First-principles data

compound  space group  case  expt.  functional  remark  result
WZrMo2Se8  Pmm2  -  -  DFT (PBE)  -  density of electronic states g(E) within roughly 0.4 eV on either side of the Fermi level 0.339 states/eV per atom
RbAgHfTe3  P21/m  (010) face, 6.2-Å-thick slab  -  DFT (PBEsol)  -  mean nearest-neighbor separation 2.871 angstrom; film thickness t from the outermost nuclear positions 5.657 angstrom; shortest interatomic distance d_min 2.670 angstrom
WNbO4  P-6m2  -  -  PBE+D3(BJ)  -  a 2.892 angstrom; lattice constant c 9.857 angstrom
In3Ga2P3As2  Cm  Sn substituting for In (site 2 of 3), 1 in 9  -  DFT (PBE)  doubtful  substitutional energy 0.78 eV
NbPS  Immm  -  -  DFT (PBEsol)  doubtful: the average over energy may be far from the value at the Fermi level itself, and can even change the other way  density of electronic states g(E) within roughly 0.4 eV on either side of the Fermi level 0.520 states/eV per atom
ScAlO3  C2/m  (100) face, 12.5-Å-thick slab  -  DFT (r2SCAN)  -  conduction band minimum below the vacuum level 2.02 eV
SnGeO4  Cmmm  (010) surface, 10.0 Å film  -  DFT (PBEsol)  doubtful: it includes the strain energy of another functional's geometry  surface formation energy 1.18 J/m2
Cs2TiCl4Br2  Imm2  (110) surface, 18.0 Å film  -  revTPSS  doubtful: it includes the strain energy of another functional's geometry  surface formation energy 0.04 J/m2
W2Re  Fmmm  (001) face, 6.6-Å-thick slab  -  DFT-LDA  -  density of states at the Fermi level 1.010 states/eV per atom
ordered TaAs1.5P0.5  Cm  (010) face, 6.7-Å-thick slab  -  revPBE  doubtful: it includes the strain energy of another functional's geometry  surface formation energy 1.59 J/m2
Hf2AlTiC4  Pmmm  neutral Hf monovacancy (V_Hf), 32 atoms/cell  -  DFT-LDA  -  density of electronic states g(E) within roughly 0.4 eV on either side of the Fermi level 0.348 states/eV per atom
ordered Sn0.5Si0.5O2  P-421m  neutral antisite Sn on the Si sublattice (Sn_Si), 24 atoms/cell  -  SCAN  -  calculated widest DOS gap near the Fermi level EF 2.935 eV; calculated energy gap between occupied and unoccupied states 2.935 eV
ordered Sc0.5In0.5N  C2/m  (010) face, 6.4-Å-thick slab  -  WC  doubtful: it includes the strain energy of another functional's geometry  surface formation energy 2.22 J/m2
FeOCl-type ZrNI  -  nanosheet, layer count 1  -  PBE+D3(BJ)  -  cleavage energy Ecl 0.28 J/m2
Cd2ZnS2Se  Imm2  (010) face, 18.2-Å-thick slab  -  HSE06@PBE  -  conduction band minimum below the vacuum level 4.13 eV
Ni  Fm-3m  (001) surface, 3.5 Å film  -  vdW-DF-cx  -  density of electronic states g(E) within roughly 0.2 eV on either side of the Fermi level 1.804 states/eV per atom; spin polarisation in the vicinity of the Fermi level -78.64 %; maximum spin magnetic moment on a single atom 0.716 Bohr magnetons
BaAg2SnSe4  I222  (001) face, 12.9-Å-thick slab  -  DFT (PBEsol)  -  ionization potential 4.88 eV
GaBAs2  P3m1  (11-20) face, 9.3-Å-thick slab  -  DFT (PBE)  -  calculated energy band gap 0.75 eV
cubic Cs3AlF6  -  neutral Al monovacancy (V_Al), 40-site supercell, all Δμ = 0 relative to the elemental phases  -  DFT (r2SCAN)  -  formation enthalpy 17.90 eV
BN  -  O atom occupying a N lattice site (O_N) in a sheet, 1-in-16 replacement  -  DFT (PBEsol)  -  electron work function 1.43 eV
Ca4PSbO  I4mm  (100) face, 4.5-Å-thick slab  -  DFT (PBEsol)  -  surface formation energy 0.71 J/m2
In2CuIrSn2  R-3m  (11-20) face, 9.0-Å-thick slab  -  DFT-LDA  doubtful  density of electronic states g(E) within roughly 0.2 eV on either side of the Fermi level 0.468 states/eV per atom
W2Se3Te  P3m1  -  -  PBE+D3(BJ)  -  a 3.332 angstrom; lattice constant c 13.03 angstrom
wurtzite ZnTe  P63mc  (10-10) surface, 14.8 Å film  ZnTe (cubic, F-43m): electron affinity = 3.5 eV  DFT (PBE)  -  conduction band minimum below the vacuum level 3.26 eV
Cd2TeS  P-4m2  -  -  DFT (r2SCAN)  doubtful: it includes the strain energy of another functional's geometry  energy relative to the composition-weighted average of CdTe and CdS in their F-43m forms 38.87 meV/atom
1T-TiSe2  -  nanosheet, 4 ML  -  DFT (PBEsol)  -  electron work function 5.40 eV
CaGa2Sb2  R-3m  (11-20) surface, 6.5 Å film  -  DFT-LDA  doubtful  density of electronic states g(E) within roughly 0.2 eV on either side of the Fermi level 0.183 states/eV per atom
SrF2  I4/mmm  La atom occupying a Sr lattice site (La_Sr), 1-in-8 doping, with -2.25% equibiaxial strain parallel to (001)  -  PET-OMat-S+D3(BJ) (machine-learned potential)  -  substitutional energy 1.70 eV
RuCo2PtAl4  Cmmm  neutral antisite Co on the Pt sublattice (Co_Pt), 32-atom supercell at -1.5% (001) epitaxial strain ({100} in tetragonal indexing), pure-element chemical potentials  -  DFT (PBEsol)  -  formation enthalpy 1.04 eV
VReSi4  C2/m  (100) face, 19.1-Å-thick slab  -  DFT (PBE)  -  electron work function 4.37 eV
TiO2  I4/mmm  In atom occupying a Ti lattice site (In_Ti), In doping level: 25%  undoped TiO2 (phase not stated): band gap = 3.05 eV (above 800 K)  DFT-LDA  doubtful: the moment doesn't fit the electron count, so bands are partly filled on this k-mesh  calculated widest DOS gap near the Fermi level EF 2.363 eV; calculated energy gap between occupied and unoccupied states 0.000 eV
In3P2Sb  I-4m2  (100) face, 8.6-Å-thick slab  -  DFT (PBEsol)  -  calculated minimum direct band gap 0.694 eV